Calculated properties

crystal; space group; case; method; ionization energy [eV]
matlockite-type strontium fluoride chloride; P4/nmm; (001) facet; r2SCAN+rVV10; 8.07
Hf2N2ICl; P21/m; (001) surface; r2SCAN+D4; 5.89
BaBeS2; P21/c; (010) surface; r2SCAN+rVV10; 5.28
LaSF; P4/nmm; (001) surface; r2SCAN+D4; 6.57